Calculated properties

formula & symmetry & theory & remark & formation energy referenced to the F$\bar{4}$3m phases of BP and GaP [meV atom⁻¹] \\
\hline
BGaP$_2$ & P$\bar{4}$m2 & PET-OMAD-S (machine-learned potential) & doubtful: the cell and its end members may not have kept one structure & 203.3 \\